Crystal  Symmetry  Functional  Electronic density of states near the Fermi level (within about 0.4 eV) [states/eV per atom]
ZrNb₅N₆  No. 155  DFT-LDA  0.277